Calculated properties

When Al5InP3As3 (space group Cm) is calculated with GFN1-xTB (tight binding), the cell volume per atom is 22.2 A^3/atom.
We ran PBEsol on the (010) surface of CrMnAs2 (space group Pmc21) (18.2 Å film) and found that its E_surf is 2.31 J/m^2.
We ran PBE+D3(BJ) on a neutral vacant tungsten site in WZrS3Se (space group #156) (24 atoms per supercell) and found that its N(E) within ~0.4 eV of EF is 0.461 states/eV per atom.
We ran PBEsol on a neutral vacant cobalt site in CoNiSi4 (space group #123) (24 atoms per supercell) and found that its N(E) within ~0.4 eV of EF is 0.231 states/eV per atom.
We ran LDA on ordered Hf2ZrAl0.5Ga0.5 (space group #25) and found that its cell volume per atom is 19.5 A^3/atom.
When the (110) chalcopyrite ZnGeP2 surface (9.7 Å thick) is calculated with r²SCAN+D3(BJ), the valence band maximum below the vacuum level is 5.58 eV.
When a neutral Ge vacancy (next to 4 Ge) in Ge2SiC (space group Cm) (32-atom cell, from the pure elements) is calculated with optB86b-vdW (remark: doubtful: it includes the strain energy of another functional's geometry), the formation enthalpy is 0.00 eV.
We ran rVV10 on the (111) fluorite CdF2 surface (12.5 Å thick) and found that its valence band maximum below the vacuum level is 8.36 eV. Experimentally, CdF2 (Fm-3m) has an ionisation energy of 11.7 eV (photoemission threshold, UPS).